Computed values

rock salt sodium bromide, at 3 GPa
functional: LDA+SOC
mh* (harmonic average over directions): 0.792 mₑ

KLaTi2O6 (Amm2), on the lattice of KLaHf2O6
functional: DFT (PBE)
mh* (harmonic average over directions): 1.465 mₑ

Cu₈O₂SeS (F4̄3m, No. 216), -3% biaxial strain in the (001) plane, other dimensions held
functional: rev-vdW-DF2
mh* (harmonic average over directions): 0.293 mₑ

HfLi₈O₆ (R3̄, No. 148)
functional: SCAN
mh* (harmonic average over directions): 1.284 mₑ

Sn₃ZrS₈, two-dimensional crystal
functional: DFT (PBEsol)
mh* (harmonic average over directions): 0.349 mₑ

ordered Ge₀.₁Si₀.₉ (I4̄, No. 82)
functional: GLLB-SC
mh* (harmonic average over directions): 0.231 mₑ

MgZn3O4 (Cm), -1% uniaxial strain along [001]
functional: DFT (PBEsol)
mh* (harmonic average over directions): 0.623 mₑ
E(ε) − E(0): 0.460 meV atom⁻¹
uniaxial stress σ (positive in tension): -1.136 GPa

titanium orthosilicate (TiSiO₄) (F4̄3m, No. 216)
functional: DFT (PBE)
remark: doubtful
mh* (harmonic average over directions): 1.660 mₑ

ordered PbS₀.₈Se₀.₂ (I4̄m2, No. 119)
functional: optB86b-vdW+U
remark: doubtful
mh* (harmonic average over directions): 0.598 mₑ

antimony tritelluride (Sb₂Te₃) (Pnma, No. 62), +3% biaxial strain in the (100) plane
functional: DFT-LDA
remark: doubtful
mh* (harmonic average over directions): 0.299 mₑ
experimental value: unstrained Sb2Te3 (R-3m): hole mass = 0.34 m_e (lower valence band, pocket principal axis m2)

ordered Na₃.₅Li₀.₅B₂O₅ (P1, No. 1), +2% biaxial strain in the (001) plane, other dimensions held
functional: DFT (PBE)
remark: doubtful
mh* (harmonic average over directions): 6.852 mₑ

GeSc₂TiO₆ (R3, No. 146), -1% biaxial strain in the (0001) plane
functional: DFT-LDA
remark: doubtful
mh* (harmonic average over directions): 4.727 mₑ